DFT results

r2SCAN run on orthorhombic Ba₂NiGe₃ (Fmmm, no. 69) finished: occupation n_4p per Ge atom = 3.3, Ge 4p-band center vs. EF (occupied states) = -2.35 eV
r2SCAN run on monoclinic Sc₃Cu₂Si₄ (C2/m, no. 12) finished: bulk modulus B = 116 GPa
r2SCAN+U+rVV10 run on monoclinic Cs₂KCu₂Cl₆ (C2/m, no. 12) finished: absolute value of eQV_zz/h at the potassium nucleus = 2.48 MHz, highest ν_NQR(K) = 1.26 MHz, electric field gradient Vzz at Cu = -3.39 ×10²¹ V/m², Cu-site field-gradient asymmetry parameter = 0.41, absolute value of eQV_zz/h at the copper nucleus = 18.0 MHz, highest ν_NQR(Cu) = 9.26 MHz
r2SCAN run on tetragonal LaCeOs₂P₂O₂ (P4mm, no. 99) finished: magnetic moment per atom = 0.00 μB/atom